Computed values

Si substituting for Al at the metastable form of the coincidence interface of IrAl(110) with O-terminated α-quartz SiO2(0001), one solute atom per 1.27 nm², matched at 10:6 surface cells, rotated by 0°, SiO2 strained by 1.4% and -0.6%
functional: GGA-PBEsol
remark: the same calculation in r2SCAN missed its lab check; an idealized interface, with no sites tried inside the SiO2; the partner has distorted; the clean interface may be only metastable; the conductor would break within itself first; the fracture surfaces are metastable; the bare oxygen-rich face may have a lower form
change in Griffith work of interfacial separation per solute atom (Rice-Wang, negative if embrittling), solute on the IrAl fracture surface: -0.33 eV

C interstitial at the coincidence-site interface between Si-terminated CoSi2(111) and Ta-terminated WC-type TaN(0001), one solute atom per 0.86 nm², matched at 7:12 surface cells, rotated by 10.9°, TaN strained by -2.2% and -2.2%
functional: GGA-PBEsol
remark: the same calculation in r2SCAN missed its lab check; an idealized interface, with no sites tried inside the TaN; the conductor would break within itself first
change in Griffith work of interfacial separation per solute atom (Rice-Wang, negative if embrittling), solute on the CoSi2 fracture surface: 1.17 eV

O at the coincidence interface of Ru(0001) with Ti(0001), one solute atom per 1.01 nm², matched at 16:13 surface cells, rotated by 13.9°, Ti strained by 2.2% and 2.2%
functional: r²SCAN
remark: this method missed its lab check; an idealized interface, with no sites tried inside the Ti; a lower structure may exist; the conductor would break within itself first
Rice-Wang ΔW_sep per solute, solute retained on the cleaved Ru surface (< 0 embrittling): 1.67 eV
change in work of separation per unit area (solute on the Ru fracture surface): 0.26 J m⁻²

O at the Σ13 (510) symmetric tilt grain boundary about [001] in fcc Cu, one solute atom per 0.98 nm²
functional: r²SCAN
remark: only its sign was checked against measurements
change in Griffith work of interfacial separation per solute atom (Rice-Wang, negative if embrittling), solute kept at the site where cleavage finds it: -0.88 eV
change in the Griffith work of interfacial separation due to the solute (solute left at the site where cleavage finds it): -0.14 J m⁻²